Crystal & Case & Method & Remark & Thermochemical threshold energy at 0 K [eV] \\
\hline
the gas-phase dissociative electron attachment e⁻ + CHF2CF2CH2F → CHF2CFCH2F + F⁻ & parent molecule: 1,1,2,2,3-pentafluoropropane & PBE0-D3(BJ)//ωB97X-D3(BJ) & not checked against measurements & 1.62 \\
gas-phase dissociative electron attachment e⁻ + AlCl3(py) → AlCl2(py)⁻ (as loosely held pieces) + Cl & py: pyridine & r2SCAN-D4//ωB97X-D3(BJ) & not checked against measurements; a ground state's spin is unsure & 4.15 \\
gas-phase ion-pair process e⁻ + SiH(OSiH3) → SiH⁺ + SiH3O⁻ + e⁻ & - & CCSD(T)//ωB97X-D3(BJ) & not checked against measurements & 9.99 \\
the gas-phase dissociative ionization e⁻ + Hf(MeCp)Me → Hf(MeCp) + CH3⁺ + 2 e⁻ & - & ωB97M-V//ωB97X-D3(BJ) & not checked against measurements; spin-contaminated & 12.87 \\
the gas-phase dissociative electron attachment e⁻ + TeH(tBu) → TeH⁻ + tBu & - & PBE0-D3(BJ)//ωB97X-D3(BJ) & not checked against measurements & -0.09 \\
the gas-phase ion-pair formation e⁻ + SiF3(NH2) → SiF3⁺ + NH2⁻ + e⁻ & - & PBE0-D3(BJ)//ωB97X-D3(BJ) & not checked against measurements & 13.60 \\
gas-phase dissociative electron attachment e⁻ + Ir(Me-amd)2 → Ir(Me-amd) + Me-amd⁻ & Me-amd: N,N'-dimethylacetamidinato & r2SCAN-D4//ωB97X-D3(BJ) & not checked against measurements & 3.46 \\
the gas-phase dissociative electron attachment e⁻ + Zr(NMe2)2(OH)2 → Zr(NMe2)(OH)2 + NMe2⁻ & - & B2GP-PLYP-D3(BJ)//ωB97X-D3(BJ) & not checked against measurements & 3.29 \\
gas-phase dissociative ionization e⁻ + SiCl2(thf) → SiCl(thf) + Cl⁺ + 2 e⁻ & thf: tetrahydrofuran & PBE0-D3(BJ)//ωB97X-D3(BJ) & not checked against measurements & 17.35 \\
the gas-phase ion-pair formation e⁻ + CuCp(NMe3) → CuCp⁻ + NMe3⁺ + e⁻ & - & B2GP-PLYP-D3(BJ)//ωB97X-D3(BJ) & not checked against measurements; a structure keeps a stray imaginary mode & 8.58 \\
gas-phase dissociative ionization e⁻ + Mo(NCMe) → Mo⁺ + MeCN + 2 e⁻ & NCMe: acetonitrile & r2SCAN-D4//ωB97X-D3(BJ) & not checked against measurements & 8.26 \\
EI fragmentation pathway NiBr + e⁻ → Ni⁺ + Br + 2e⁻ (gas phase) & - & PBE0-D3(BJ)//ωB97X-D3(BJ) & not checked against measurements; includes a large, rough spin-orbit shift & 11.14 \\
the gas-phase dissociative electron attachment e⁻ + Al(SH)3 → Al(SH)2 + SH⁻ & - & B2GP-PLYP-D3(BJ)//ωB97X-D3(BJ) & not checked against measurements & 1.72 \\
CCl2I + Br⁺ + 2e⁻ channel in the electron ionization of gas-phase CCl2BrI & - & CCSD(T)//ωB97X-D3(BJ) & - & 13.90 \\
gas-phase negative ion formation via e⁻ + NbH2 → NbH⁻ + H & - & B2GP-PLYP-D3(BJ)//ωB97X-D3(BJ) & not checked against measurements; a ground state's spin is unsure; spin-contaminated & 2.04 \\
electron ionization of gaseous Si(CF3)2 with neutral loss of Si(CF3) to leave CF3⁺ and 2 free electrons & - & ωB97M-V//ωB97X-D3(BJ) & not checked against measurements & 12.00 \\